rev-vdW-DF2 predicts that an ordered monolayer of the thiol C11H24S (R-SH → RS* + ½ H2, R = undecyl) on bare Ru(0001) (5.29 molecules per nm², 1 per cell) (remark: this kind of calculation missed its lab check; such tilts were far too large) has a chain tilt θt away from the perpendicular to the surface of 3 °. rev-vdW-DF2 predicts that an ordered monolayer of the carboxylic acid C12H24O3 (R-COOH → RCOO* + ½ H2, R = 11-hydroxyundecyl) on adsorbate-free Mo(110) surface (1-molecule cell, 4.77 molecules/nm²) (remark: this kind of calculation missed its lab check; such tilts were far too large; a carboxylate has bent over, and binds through its carbon too) has a chain tilt θt away from the perpendicular to the surface of 36 °. rev-vdW-DF2 predicts that an ordered monolayer of the thiol C6H5F9S (R-SH → RS* + ½ H2, R = 1H,1H,2H,2H-perfluorohexyl) on adsorbate-free Cu(111) surface (1-molecule cell, 2.6 molecules/nm²) (remark: this kind of calculation missed its lab check; without the metal adatoms that real thiolates bind; such tilts were far too large) has a chain tilt θt away from the perpendicular to the surface of 54 °. rev-vdW-DF2 gives an ordered monolayer of the carboxylic acid C7H6O2 (R-COOH → RCOO* + ½ H2, R = phenyl) on adsorbate-free W(110) surface (1-molecule cell, 3.54 molecules/nm²) (remark: this kind of calculation missed its lab check; such tilts were far too large; a carboxylate has bent over, and binds through its carbon too) a chain tilt θt away from the perpendicular to the surface of 33 °.